First-principles data

Crystal  Symmetry  System  Theory  Remark  Perpendicular strain ε⊥ along the (0001) normal [%]
SnSi2Ge3  P3m1  +1% biaxial strain in the (0001) plane  DFT (PBEsol)  -  -0.411
ZrNb4C2N3  R3m, No. 160  -0.8% biaxial strain parallel to (0001)  DFT (PBEsol)  -  0.766
CuGaO2  R3m, No. 160  -1.5% biaxial strain parallel to (0001)  DFT (PBEsol)  -  1.942
In3GaSbAs3  R3m, No. 160  +1% biaxial strain parallel to (0001)  DFT (PBE)  -  -0.517
LuNiFeO4  R3m, No. 160  +1.2% biaxial strain parallel to (0001)  DFT (PBE)  -  -1.254
Hf6CoBi2  P-62m, No. 189  -1.5% biaxial strain parallel to (0001)  DFT (PBE)  -  1.455
RuNi  R-3m, No. 166  +0.8% biaxial strain parallel to (0001)  DFT (LDA)  doubtful  -0.466
In4O4SeS  P-6m2, No. 187  +1% biaxial strain parallel to (0001)  DFT (r2SCAN)  -  -0.916
W2Mo2S7Se  P3m1, No. 156  +2% biaxial strain parallel to (0001)  PBE+D3(BJ)  -  -0.659
TaSi2CGe2  P3m1, No. 156  -3% biaxial strain parallel to (0001)  DFT (PBE)  -  1.736
W5MoN6  P-6m2, No. 187  +1.5% biaxial strain parallel to (0001)  DFT (PBE)  -  -1.027
ScGe2BiSe5  P3m1, No. 156  +1% biaxial strain parallel to (0001)  rev-vdW-DF2  -  -0.942
Fe3PtNi3  R3m, No. 160  +2.4% biaxial strain parallel to (0001)  DFT (PBE)  -  -1.970
HfMn6Sn6  P6/mmm, No. 191  -0.75% biaxial strain parallel to (0001)  DFT (PBE)  -  0.308
CdB2ZrO6  R-3, No. 148  +2% biaxial strain parallel to (0001)  DFT (PBE)  -  -2.260
BN  P-6m2  +3% biaxial strain in the (0001) plane  rev-vdW-DF2  -  0.014